crystal & system & functional & remark & isotropic ¹⁷⁵Lu hyperfine coupling a [MHz] & axial ¹⁷⁵Lu hyperfine coupling b (A∥ = a + 2b) [MHz] \\
\hline
monoclinic HfO₂ & titanium atom occupying a hafnium lattice site adjacent to a lutetium atom occupying a hafnium lattice site, charge +1, spin 1, about C1 symmetry, nucleus: Lu with 7 O at 2.14 to 2.30 Å, part of the defect, 3.88 Å from the atom with the most spin & r²SCAN on HSE06 geometries & the isotropic part lacks core polarization & -11.3 & 0.23 \\